{"compound": "AlN", "system": "P dopant on a N site, charge +1, spin 1/2, about C3v symmetry, nucleus: Al with 4 N at 1.86 to 1.92 Å, 4.79 Å from the atom with the most spin, mean of 3 alike", "method": "HSE06", "remark": "the isotropic part lacks core polarization", "isotropic component of the aluminum-27 hyperfine interaction [MHz]": 3.76, "axial hyperfine coupling constant b of ²⁷Al with A∥ = a + 2b [MHz]": 1.43}
{"compound": "reaction Cu(hfac)* + H* → Cu* + Hhfac* on Al-terminated θ-CuAl2(001)", "system": "Hhfac: hexafluoroacetylacetone (enol), hfac: hexafluoroacetylacetonate", "method": "harmonic transition-state theory on optB88-vdW//rev-vdW-DF2", "remark": "the same calculation in rev-vdW-DF2 missed its lab check on barriers; a lower path, on which other bonds change too, may exist", "log10 of the forward rate coefficient in s⁻¹ per surface site at 200 °C, for unit coverages of the reactants": -4.5, "log10 of the forward rate coefficient in s⁻¹ per surface site at 300 °C, for unit coverages of the reactants": -1.4, "log10 of the forward rate coefficient in s⁻¹ per surface site at 400 °C, for unit coverages of the reactants": 0.7}
{"compound": "bond scission of adsorbed HCOO that gives HCO* and O* on iridium (211)", "method": "harmonic transition-state theory on rev-vdW-DF2", "remark": "this method missed its lab check on barriers", "200 °C forward rate constant, log10(k/s⁻¹)": -1.5, "300 °C forward rate constant, log10(k/s⁻¹)": 0.9, "400 °C forward rate constant, log10(k/s⁻¹)": 2.6, "log10 of the reverse rate constant in s⁻¹ at 300 °C, per site at unit coverages": 0.6}
{"compound": "tetragonal (P42/nmc) HfO2 with Al on 6.25% of the cation sites, Ce on 3.12% of the cation sites and compensating vacancies on 1.56% of the O sites", "system": "stress-free, one quasi-random Hf29Al2CeO63 cell", "method": "r2SCAN+rVV10", "remark": "the tetragonal cell is distorted, and is tetragonal only on average", "mean atomic charge of Al from Bader analysis [e]": 2.58, "mean atomic charge of Hf from Bader analysis [e]": 2.73, "mean atomic charge of Ce from Bader analysis [e]": 2.42, "mean atomic charge of O from Bader analysis [e]": -1.38}
{"compound": "gaseous WCl5(OiPr)", "system": "name: pentachloro(isopropoxo)tungsten", "method": "B2GP-PLYP-D3(BJ)//ωB97X-D3(BJ)", "remark": "not checked against measurements; the ion is at best metastable", "adiabatic ionization energy (AIE) [eV]": 9.54}
{"compound": "CH3NCH2* + O* -> CH3NCH* + OH* on Ru (0001)", "method": "harmonic transition-state theory on RPBE//rev-vdW-DF2", "log10 of the forward rate coefficient in s⁻¹ per surface site at 200 °C, for unit coverages of the reactants": 0.6, "log10 of the forward rate coefficient in s⁻¹ per surface site at 300 °C, for unit coverages of the reactants": 2.8, "log10 of the forward rate coefficient in s⁻¹ per surface site at 400 °C, for unit coverages of the reactants": 4.4, "log10 of the reverse rate constant in s⁻¹ at 300 °C, per site at unit coverages": 3.8}
{"compound": "the gas-phase ion-pair formation e⁻ + GeCl(NH2)2 → GeCl(NH2)⁺ + NH2⁻ + e⁻", "method": "PBE0-D3(BJ)//ωB97X-D3(BJ)", "remark": "not checked against measurements", "Eth (thermochemical, 0 K) [eV]": 10.34}
{"compound": "fluorinated β-Ga2O3(010), θ(F) = 11.6 nm⁻²", "system": "reaction Ga* + 3 F* + 3 SiH4(g) → Ga vacancy + GaH3(g) + 3 SiH3F(g) at a top Ga atom (originally bonded to 3 F and 2 O), 1.37 nm² surface cell", "method": "r2SCAN+rVV10", "remark": "this method missed its lab check on which materials etch; the surface is metastable, as it has a lower form", "overall reaction energy per atom removed [eV]": 3.45}
{"compound": "monoclinic HfO2", "system": "C dopant on an O site neighboring a Ca dopant on a Hf site, charge +2, at a 3-fold site of O, C1 symmetry, local vibrational mode: the highest of 2, mainly a stretch of O-C", "method": "r2SCAN", "KE(defect C)/KE(mode)": 0.61, "normalized kinetic energy distribution (KED) weight in the mode for a neighboring O atom 1.29 Å away from the defect's C": 0.36}
{"compound": "polar orthorhombic (Pca21) ZrO2 with Sr on 3.12% of the cation sites and compensating vacancies on 1.56% of the O sites", "system": "(001) film at -1% biaxial strain, one quasi-random Zr31SrO63 cell, uniform polarization reversal with the polar and spacer layers swapping roles", "method": "PBEsol", "remark": "the same calculation in r2SCAN+rVV10 missed its lab check; real films switch at far lower fields", "forward-switching intrinsic Ec, from the steepest gradient of the energy–polarization path [MV/cm]": 8.6, "intrinsic Ec from the steepest slope of the path (backward) [MV/cm]": 6.9}
{"compound": "the gas-phase ion-pair formation e⁻ + ZrS → Zr⁺ + S⁻ + e⁻", "method": "PBE0-D3(BJ)//ωB97X-D3(BJ)", "remark": "not checked against measurements; a ground state's spin is unsure; an atom's spin-orbit lowering may be too small", "Eth (thermochemical, 0 K) [eV]": 10.03}
{"compound": "SrTiO3 (perovskite, 8 f.u. cell, 2 La in place of Sr, 2 Al in place of Ti)", "system": "one SQS supercell, lattice and ions fully relaxed", "method": "HSE06 on r2SCAN+rVV10 geometries", "remark": "not checked against measurements", "total energy relative to the perovskite end members (0.75 SrTiO3 + 0.25 LaAlO3) [meV per formula unit]": 37.2}
{"compound": "wurtzite GaN", "space_group": "P63mc", "system": "Zn on Ga's site, charge -1, no free-carrier scattering, 1e20 defects/cm³", "method": "r2SCAN + T-matrix and Boltzmann transport", "remark": "this method missed its lab check on dopants that give free carriers; the defect's scattering is probably a little low", "average rate of phonon scattering by defects at 1 THz [ns⁻¹]": 0.012, "average rate of phonon scattering by defects at 1.5 THz [ns⁻¹]": 0.062, "average rate of phonon scattering by defects at 2 THz [ns⁻¹]": 0.20, "average rate of phonon scattering by defects at 3 THz [ns⁻¹]": 1.2, "average rate of phonon scattering by defects at 4 THz [ns⁻¹]": 11, "average rate of phonon scattering by defects at 6 THz [ns⁻¹]": 25}
{"compound": "interstitial O in amorphous In-Ga-Zn oxide (In:Ga:Zn = 1:4:1)", "system": "at a site where it rests at charge 0 as a peroxide ion, with O bonded to Zn at 1.96 Å, Ga at 2.08 Å, and O bonded to Ga at 1.88 Å, Zn at 2.08 Å", "method": "HSE06 (relaxed in HSE06)", "remark": "a learned potential made the glass; not checked against measurements, and a related check on crystals missed; one site in one model", "effective correlation energy U [eV]": -0.55}
{"compound": "HCN adsorbed on TiN(100) exposing both N and Ti atoms", "method": "detailed balance with unit sticking on rev-vdW-DF2", "remark": "this method missed its lab check on binding energies", "base-10 logarithm of the desorption rate constant in s⁻¹ at 200 °C": 10.0, "base-10 logarithm of the desorption rate constant in s⁻¹ at 300 °C": 11.1, "base-10 logarithm of the desorption rate constant in s⁻¹ at 400 °C": 11.9}
{"compound": "w-AlN with Be at 18.8% of the metal sites and charge-balancing vacancies at 6.25% of the N sites", "system": "single-domain, fully relaxed Al39Be9N45 supercell, one special quasi-random structure", "method": "PBEsol", "remark": "the same calculation in r2SCAN+rVV10 missed its lab check", "piezoelectric coefficient d33 [pm/V]": 6.8, "piezoelectric coefficient d31 [pm/V]": -2.8, "piezoelectric coefficient d15 [pm/V]": -2.9, "effective piezoelectric coefficient d33,f of a clamped film along c [pm/V]": 4.91}